When a C atom (in C6H15O3Si; bonded to H, O and C, and to Si of the surface) of reacted Si(OEt)4 (split into C6H15O3Si (on Si) and C2H5O (on Si)) on bare Si(100), with buckled dimers (p(2×2)) (coverage 0.85 per nm²) is calculated with PBEsol ΔSCF on r2SCAN+rVV10 geometries (remark: its lab check passed, but had no case like this; other products may be lower), the C 1s BE (vs. E_vac of the adsorbate-free surface, one-point calibration to experiment) is 291.17 eV.
When a Zn atom (bonded to 4 O; 2.42 Å from the defect) at an O vacancy holding one H (charge +1; as H on metal; the missing O was bonded to 1 In and 3 Zn; nearest metals Zn at 1.7 Å, In at 2.2 Å, Zn at 2.4 Å, Zn at 2.5 Å and In at 3.3 Å) in a-InZnO (In:Zn = 1:1) is calculated with LAK on r2SCAN geometries (remark: such values missed their lab check; a learned potential made the glass), the ⁶⁷Zn C_Q is -16.0 MHz.